Computed values

At the DFT (r2SCAN) level, half-Heusler MnPtSn (F-43m) shows a bulk modulus B0 of 115 GPa.
According to DFT (r2SCAN), Co3In2RhTi2 (P-4m2) has a bulk modulus B0 of 159 GPa.
At the r2SCAN+rVV10 level, Bi3RhTi (Cmmm) shows a bulk modulus B0 of 50 GPa.
According to DFT (r2SCAN), Al2Ge2O7 (P2/m) has a bulk modulus B0 of 213 GPa.